At the HSE06 level, a Ge dangling bond (backed by two Si and one Ge) near the interface of SiO2 on relaxed Si0.75Ge0.25(001) (1.4 Å into the Si0.75Ge0.25 from interface 1, total charge 0, reaction: Ge• + H2 → Ge-H + H) (remark: one path at one site in one model; an end point may not be fully relaxed; this method missed its lab check) shows a total-energy change from separated reactants to separated products of 1.50 eV.
According to RPBE, a Si dangling bond (backed by three Si, a model of the Pb1 centre) near the interface of structural model 2 of the Si(001)/SiO2 interface (1.1 Å into the Si from interface 2, total charge 0, reaction: Si• + H2 → Si-H + H) (remark: one path at one site in one model; the same calculation in HSE06 missed its lab check) has a total-energy change from separated reactants to separated products of 1.46 eV.
According to r²SCAN+rVV10, a C dangling bond (backed by three Si) near the interface of Al2O3 on 4H-SiC(0001) (0.9 Å into the 4H-SiC from interface 2, the C face, (000-1), of 4H-SiC against Al2O3, total charge 0, reaction: C• + H2 → C-H + H) (remark: one path at one site in one model; the same calculation in HSE06 missed its lab check) has a total-energy change from separated reactants to separated products of 0.40 eV.
According to RPBE, a Si dangling bond (backed by three Si) near the interface of HfSiO4 on Si(001) (0.5 Å into the Si from interface 2, the lower (001) face of Si against HfSiO4, total charge 0, reaction: Si• + HCl → Si-Cl + H) (remark: one path at one site in one model; not checked against measurements) has a total-energy change from separated reactants to separated products of 1.15 eV.